First-principles data

crystal; case; method; remark; distance of closest approach at 1 eV [angstrom]; distance of closest approach at 3 eV [angstrom]; distance of closest approach at 10 eV [angstrom]; distance of closest approach at 30 eV [angstrom]; distance of closest approach at 100 eV [angstrom]; distance of closest approach at 300 eV [angstrom]
an isolated pair of neutral Ar and Y atoms; lowest electronic state found, head-on collision, by centre-of-mass energy; scalar-relativistic LDA; not checked against measurements; 2.245; 1.997; 1.693; 1.398; 1.073; 0.805